compound & symmetry & functional & result \\
\hline
CuSc2(P2O7)2 & P21/c & r2SCAN & cell volume per atom 13.8 Å³/atom \\
Y$_2$(CO$_3$)$_2$(C$_2$O$_4$)·2H$_2$O & Cmcm & r2SCAN+rVV10 & electron band mass 9.90 m_e \\
Br6 Cs1 Np1 Rb1 & P$\bar{3}$1c & r2SCAN+U & absolute value of the nuclear quadrupole coupling constant of rubidium 8.31 MHz; highest ν$_{NQR}$(Rb) 4.15 MHz; electric field gradient V$_{zz}$ at Br 12.1 ×10²¹ V/m²; Br quadrupolar asymmetry parameter η$_Q$ 0.30; absolute value of the nuclear quadrupole coupling constant of bromine 90.7 MHz; highest ν$_{NQR}$(Br) 46.0 MHz \\
Cs1 F5 O4 U2 & Cmcm & r2SCAN+SOC & magnitude of the valence-band spin splitting 0.00 meV; VB spin-splitting coefficient α 0.00 eV Å; energy separation of the spin-split conduction bands 0.00 meV; spin-splitting parameter α of the conduction band 0.00 eV Å \\
La3 P1 Se2 & C2/c & r2SCAN+rVV10 & cell volume per atom 27.9 Å³/atom \\
B2 Ir1 O6 Rh1 & R$\bar{3}$ & r2SCAN shifted to the HSE06 gap & refractive index in the long-wavelength limit 2.41; electronic dielectric constant 5.79; real refractive index (589 nm) 2.58; Δn (long-wavelength limit) 0.086; Δn(589 nm) 0.093; V-number 8.4 \\
Lu5 O12 Tc2 & C2/m & r2SCAN & average spin moment m$_s$ per Tc site including the moments it induces 1.38 μB \\
Ga3 Ge1 La1 & Cmcm & r2SCAN & ε$_2$ at 3 eV excluding the intraband (Drude) term 20; ε$_2$ at 5 eV excluding the intraband (Drude) term 6.3 \\